Computed values

Calculations on SnMgO₂ (I4mm) with PBEsol+D3(BJ) yield a formation energy of -1.92 eV atom⁻¹. Calculations on Zn₃CdMg₂O₆ (Cm) with MACE-MPA-0+D3(BJ) (machine-learned potential) yield a formation energy of -1.91 eV atom⁻¹. Calculations on W₄SeTe₇ (Pm) with r2SCAN+D3(BJ) yield a formation energy of -0.15 eV atom⁻¹. With DFT (PBEsol), we obtain for NiTiSi₂ (Pmn2₁) a formation energy of -0.63 eV atom⁻¹. With vdW-DF2, we obtain for Sn6SiC3 (R3m) a formation energy of 0.48 eV atom⁻¹. Calculations on Ag₂GeS₃ (Cc) with DFT-LDA yield a formation energy of -0.29 eV atom⁻¹. When Ag2GeS3 (Cmc21) is measured, the formation enthalpy is -198 kJ/mol (298 K, EMF). Calculations on CaTiB4C4 (P4/m) with DFT-LDA (remark: doubtful: it includes the strain energy of another functional's geometry) yield a formation energy of -0.26 eV atom⁻¹. With MACE-MPA-0 (machine-learned potential), we obtain for AlCuNiIr (P4mm) (remark: doubtful: it relaxed to a cell whose proportions differ from the given one's by over 8%) a formation energy of -0.17 eV atom⁻¹. Calculations on Cr2OSBr2 (Pmm2) with rev-vdW-DF2 yield a formation energy of -1.06 eV atom⁻¹. Calculations on Ti₂BiNaO₆ (R3) with r2SCAN meta-GGA yield a formation energy of -2.69 eV atom⁻¹. With PET-OMat-S (machine-learned potential), we obtain for Hf₂SiC₃ (Cm) a formation energy of 0.21 eV atom⁻¹. Calculations on Fe₁₂Pr₂P₇ (P6̄) with DFT (PBE) yield a formation energy of -0.66 eV atom⁻¹. With vdW-DF2, we obtain for FeAs (P6₃/mmc) (remark: doubtful) a formation energy of 0.15 eV atom⁻¹. Measurements on FeAs (westerveldite, Pnma) find a formation enthalpy of -43.51 kJ/mol (298.15 K). Calculations on SnZrBa₂O₆ (P4/mmm) with SevenNet-l3i5+D3(BJ) (machine-learned potential) yield a formation energy of -2.83 eV atom⁻¹. Calculations on Na₃K₂Br₅ (I4/mmm) with DFT (PBE) (remark: doubtful: it includes the strain energy of another functional's geometry) yield a formation energy of -1.69 eV atom⁻¹. With DFT (PBEsol), we obtain for Sc2O2S (I4/mmm) a formation energy of -2.99 eV atom⁻¹. When Sc2O2S (hexagonal, P63/mmc) is measured, the formation enthalpy is -1828 kJ/mol (298 K).